Simulation summary

| Formula | Case | Theory | Remark | Nuclear quadrupole coupling constant C_Q of ⁶⁷Zn [MHz] |
|---|---|---|---|---|
| amorphous InGaZnO4 | Zn atom (bonded to 5 O; 3.19 Å from the defect) at an O vacancy holding one H (charge -1; as H on metal; the missing O was bonded to 2 Ga and 1 Zn; nearest metals Ga at 1.9 Å, Zn at 2.5 Å, Ga at 2.9 Å, Ga at 3.1 Å and In at 3.6 Å) | HSE06 on r2SCAN geometries | such values missed their lab check; a learned potential made the glass; metals trap two of the electrons, and in HSE06 such forms are almost never as stable as charge +1; includes a lasting rearrangement of the glass | -10.0 |